Compound  Space group  Functional  Shear modulus [GPa]  Young's modulus [GPa]  expt.
Li₃Fe(O₂)₃  P6₃22  r2SCAN+U  36  94  -
PbS  P6₃/mmc  r2SCAN+rVV10  28  72  PbS (cubic, Fm-3m): Young's modulus = 84 GPa (polycrystal, 293 K); PbS (galena, Fm-3m): shear modulus = 31.9 GPa (298 K, Voigt-Reuss-Hill average)
CrV3O8  C2  r2SCAN+U  78  197  -
CaMgO₂  Pmmn  r²SCAN  93  226  -
CrRu₄Ga₂Al  I4₁/amd  r²SCAN  105  271  -
La2Sn2Te  Amm2  r²SCAN  28  71  -
NbCr₄C₃  R3̄m  r²SCAN  77  198  -
NiPd2Ag2  R-3m  r²SCAN  48  129  -
CaNi₄Si₄  I4/m  r²SCAN  59  156  -
Ti₂Nb₃Fe₁₀Sn₅  Immm  r²SCAN  81  205  -
SrIr₂As₂  I4/mmm  r²SCAN  30  81.8  -
B₂₈C₃  P1  r²SCAN  208  483  -
HfTi₅Cr₆Ge₆  P6̄2m  r²SCAN  88  211  -
Ta₃Nb₂Ir₁₅  R3̄m  r²SCAN  220  545  -
GdCrO₄  I4₁/amd  r2SCAN+U  46  124  -
PbZnO₂(OH)₂  P2₁/c  r2SCAN+rVV10  60  156  -
Na3MnO4  Pmn21  r2SCAN+U  16  43  -
TiTa₅Mn₆C₂  I4₁md  r²SCAN  128  300  -
double perovskite Ca₂CrOsO₆  -  r²SCAN  97  248  -
CaCrMoO₄  Pmmn  r2SCAN+U  55  144  -
Ni₂Pt₃  C2/m  r²SCAN  81  219  -
ScNiPt₂  P4/mmm  r²SCAN  98  252  -
Ti₄V₃N₈  R3̄m  r²SCAN  188  451  -
SrSn₂  P6₃/mmc  r2SCAN+rVV10  11  31  -
CsClO4  I41/amd  r²SCAN  8  20  -
B₂As  C2/m  r2SCAN+rVV10  57  132  -
Ni4Pd4Te  I4/mmm  r²SCAN  43  119  -
LaFeO₃ perovskite  Pnma  r²SCAN  81  211  Young's modulus = 213 GPa (ceramic)
Ti₃BO  Cmcm  r²SCAN  114  287  -
Tc₉Ge  Amm2  r²SCAN  104  280  -
CoPd7As2  I4/mmm  GGA-PBEsol  56  152  -
Mo₂N  Fd3̄m  r²SCAN  85  236  Mo2N (fcc, Fm-3m): Young's modulus = 401 GPa (film, nanoindentation)